Computed values

With RPBE//rev-vdW-DF2, we obtain for the surface step Mo(CO)6* → Mo(CO)5* + CO* on Si-terminated tetragonal MoSi2(112) with a preadsorbed Mo coverage of 19.4 nm⁻² (lateral cell area: 1.65 nm²) (remark: an adsorbed state may be short-lived; only an estimate, as no saddle converged) a forward activation barrier from the adsorbed reactant of 0.14 eV.

Calculations on the surface reaction CH3CH2I_ads → C2H5_ads + I_ads on Mo(110) with 10.7 × 10¹⁴ cm⁻² of preadsorbed F (lateral cell area: 1.12 nm²) with optB88-vdW//rev-vdW-DF2 (remark: the same calculation in rev-vdW-DF2 missed its lab check on clean surfaces' barriers; the layer has a lower arrangement that the search missed; the layer rearranges into a higher form than its reference, and a lower one may exist; further bonds break past the saddle) yield a forward activation barrier from the adsorbed reactant of 0.25 eV and a ΔE_TS relative to the clean surface (gas-phase reference for both) of 0.33 eV.

With r²SCAN+rVV10//rev-vdW-DF2, we obtain for the dissociation of adsorbed AlH3Cl into adsorbed AlH2Cl and H on the Al/Ru-terminated RuAl(110) surface (remark: the same calculation in rev-vdW-DF2 missed its lab check; the slab's lower magnetic state isn't used) a forward activation barrier from the adsorbed reactant of 0.03 eV.

With RPBE//rev-vdW-DF2, we obtain for the decomposition of SiH2I2* to SiHI2* + H* over Co/Si-terminated CoSi(100) in the presence of coadsorbed CH2CHCH2 (3.4 nm⁻²) (lateral cell area: 1.17 nm²) (remark: the layer rearranges into a higher form than its reference, and a lower one may exist; it may split as it lands; the reactant is unbound in this method, so this means little; the top lies below the separated reactants or products) a forward activation barrier from the adsorbed reactant of -0.18 eV.

With RPBE//rev-vdW-DF2, we obtain for the reaction Sc(acac)3* → Sc(CH3C(O)CHC(CH2)O)(acac)2* + H* on Al/Sc-terminated Al3Sc(111) precovered with 15.3 Al per nm² (2.03 nm² cell, acac: acetylacetonate) (remark: the surface itself rearranges; an adsorbed state may be short-lived; the layer rearranges into a higher form than its reference, and a lower one may exist; the reactant is unbound in this method, so this means little) a forward activation barrier from the adsorbed reactant of 1.44 eV.

Calculations on MoF dissociation (MoF* → Mo* + F*) on Mo3Si(110), Si terminated, at an Si precoverage of 14.8 per nm² (lateral cell area: 1.35 nm²) with optB88-vdW//rev-vdW-DF2 (remark: the same calculation in rev-vdW-DF2 missed its lab check on clean surfaces' barriers; the surface itself rearranges; the layer has a lower arrangement that the search missed; the barrier may be too high, as the path starts above the reactants' lowest state; the saddle has no imaginary mode on a rigid slab; a lower path, on which other bonds change too, may exist) yield a forward activation barrier from the adsorbed reactant of 0.78 eV.

Calculations on AlH2F* → AlHF* + H* on the Al-terminated D0₂₃ ZrAl3(110) surface with RPBE//rev-vdW-DF2 yield a forward activation barrier from the adsorbed reactant of 0.27 eV and a transition-state level on the energy profile, with the gas-phase reactant as zero of -1.34 eV.

Calculations on the reaction Ta(CH3)2(NH)Cl* → Ta(CH3)(NH)Cl* + CH3* on N-terminated ε-TaN(10-11) with optB88-vdW//rev-vdW-DF2 (remark: the same calculation in rev-vdW-DF2 missed its lab check) yield a forward activation barrier from the adsorbed reactant of 0.62 eV.

Calculations on the bond scission of adsorbed PH2 that gives PH* and H* on copper (111) with rev-vdW-DF2 (remark: this method missed its lab check) yield a forward activation barrier from the adsorbed reactant of 0.54 eV.

Calculations on SiH2F2_ads → SiHF2_ads + H_ads on silicon-terminated Mo5Si3(110) with r²SCAN+rVV10//rev-vdW-DF2 (remark: the same calculation in rev-vdW-DF2 missed its lab check; the barrier may be too low, as DFT didn't follow the whole path; it probably has a faster way to split) yield a forward activation barrier from the adsorbed reactant of 0.05 eV and a transition-state level on the energy profile, with the gas-phase reactant as zero of -1.34 eV.

Calculations on the reaction CH2CNHCH* → CH2CNHC* + H* on Ni(111) with RPBE//rev-vdW-DF2 yield a forward activation barrier from the adsorbed reactant of 0.85 eV.

With RPBE//rev-vdW-DF2, we obtain for the reaction Al(CH3CH(CH2)CH3)2(acac)* → Al(CH3CH(CH2)CH3)2* + acac* on Al/Cu-terminated θ-CuAl2(101) (acac: acetylacetonate) (remark: the reactant is unbound in this method, so this means little; the top lies below the separated reactants or products) a forward activation barrier from the adsorbed reactant of -0.09 eV.

With r²SCAN+rVV10//rev-vdW-DF2, we obtain for the reaction Al(CH3CH(CH2)CH3)2(Me-amd)* → Al(CH3CH(CH2)CH3)(Me-amd)* + CH3CH(CH2)CH3* on Al-terminated NiAl(100) (Me-amd: N,N'-dimethylacetamidinate) (remark: the same calculation in rev-vdW-DF2 missed its lab check; the saddle is mainly another motion than the bond's breaking) a forward activation barrier from the adsorbed reactant of 0.07 eV and a transition-state level on the energy profile, with the gas-phase reactant as zero of -3.30 eV.

Calculations on the reaction Rh(hfac)(CO)2* → Rh(hfac)(CO)* + CO* on Rh(111) precovered with 0.6 hfac per nm² (1.57 nm² cell, hfac: hexafluoroacetylacetonate) with optB88-vdW//rev-vdW-DF2 (remark: the same calculation in rev-vdW-DF2 missed its lab check on clean surfaces' barriers) yield a forward activation barrier from the adsorbed reactant of 0.38 eV, a transition-state level on the energy profile, with the gas-phase reactant as zero of -2.96 eV and a ΔE_TS relative to the clean surface (gas-phase reference for both) of 0.08 eV.

Calculations on CH3CCHCCH3_ads → CH3CCHCCH2_ads + H_ads on aluminum-terminated Ni2Al3(10-11) with optB88-vdW//rev-vdW-DF2 (remark: the same calculation in rev-vdW-DF2 missed its lab check) yield a forward activation barrier from the adsorbed reactant of 1.06 eV.

With RPBE//rev-vdW-DF2, we obtain for the reaction CO2* → CO* + O* on Ni-terminated δ-Ni2Si(100) (axes b < a < c) precovered with 5.7 CO per nm² (lateral cell area: 1.05 nm²) (remark: the layer rearranges into a higher form than its reference, and a lower one may exist; the reactant is unbound in this method, so this means little) a forward activation barrier from the adsorbed reactant of 1.06 eV.

Calculations on the conversion of adsorbed HCOOH to adsorbed CHOH plus adsorbed oxygen on Ru(0001) covered beforehand by 1.3 DMBD per nm² (1.59 nm² cell, dmbd: 2,3-dimethylbutadiene) with RPBE//rev-vdW-DF2 yield a forward activation barrier from the adsorbed reactant of 0.94 eV.

With r²SCAN+rVV10//rev-vdW-DF2, we obtain for the reaction Si3H8* → SiH3SiH2SiH2* + H* on Si-terminated CoSi2(111) precovered with 2.7 Me-amd per nm² (1.49 nm² cell, Me-amd: N,N'-dimethylacetamidinate) (remark: the same calculation in rev-vdW-DF2 missed its lab check on clean surfaces' barriers; the layer has a lower arrangement that the search missed) a forward activation barrier from the adsorbed reactant of 0.65 eV and a transition-state level on the energy profile, with the gas-phase reactant as zero of 0.14 eV.

With rev-vdW-DF2, we obtain for the TaCl5* → TaCl4* + Cl* elementary reaction on Al-terminated Al3Ta ((110) facet) with an Cl precoverage of 7.2 per nm² (lateral cell area: 1.4 nm²) (remark: this method missed its lab check on clean surfaces' barriers; the surface itself rearranges; the layer rearranges into a lower form than its reference; the barrier may be far too high, as the path may not begin at the reactant's lowest pose; counts from the reactant's rearranged layer; may include a further rebuilding of the surface; DFT didn't follow the whole path) a forward activation barrier from the adsorbed reactant of 1.23 eV.

Calculations on the reaction Ti(N(CH3)2)Cl2* → TiCl2* + N(CH3)2* on Si-terminated C49-TiSi2(021) (axes a < c < b) with rev-vdW-DF2 (remark: this method missed its lab check) yield a forward activation barrier from the adsorbed reactant of 0.14 eV.

Calculations on the reaction AlCl2F* → AlCl2* + F* on Al/Ir-terminated IrAl(110) precovered with 11.7 F per nm² (1.02 nm² cell) with RPBE//rev-vdW-DF2 (remark: the surface itself rearranges; an adsorbed state may be short-lived; the layer has a lower arrangement that the search missed; the layer rearranges into a higher form than its reference, and a lower one may exist; may include a further rebuilding of the surface; only an estimate, as no saddle converged) yield a forward activation barrier from the adsorbed reactant of 1.30 eV.

Calculations on the reaction SiHCl3* → SiCl3* + H* on Si-terminated IrSi(011) (axes b < a < c) precovered with 7.6 Si per nm² (1.57 nm² cell) with r²SCAN+rVV10//rev-vdW-DF2 (remark: the same calculation in rev-vdW-DF2 missed its lab check on clean surfaces' barriers) yield a forward activation barrier from the adsorbed reactant of 0.23 eV, a transition-state level on the energy profile, with the gas-phase reactant as zero of -0.25 eV and a ΔE_TS relative to the clean surface (gas-phase reference for both) of 0.28 eV.

Calculations on TiBr4* → TiBr3* + Br* on the Al-terminated Al3Ti(110) surface with 3.6 CH3CH(CH2)CH3/nm² preadsorbed (lateral cell area: 1.4 nm²) with RPBE//rev-vdW-DF2 (remark: the program warned about an electronic state; an adsorbed state may be short-lived; the layer rearranges into a higher form than its reference, and a lower one may exist; the reactant is unbound in this method, so this means little) yield a forward activation barrier from the adsorbed reactant of 3.07 eV.

With r²SCAN+rVV10//rev-vdW-DF2, we obtain for the elementary step SiH3N(CH3)2* ⟶ N(CH3)2* + SiH3* on NiSi2(111) (Si termination) precovered with 5.2 CH2CHCH2/nm² (lateral cell area: 1.15 nm²) (remark: the same calculation in rev-vdW-DF2 missed its lab check on clean surfaces' barriers; the surface itself rearranges; the layer has a lower arrangement that the search missed; the barrier may be too high, as the path starts above the reactants' lowest state; the search may have missed a lower arrangement of the layer; the path may rise further; only an estimate, as no saddle converged) a forward activation barrier from the adsorbed reactant of 2.54 eV.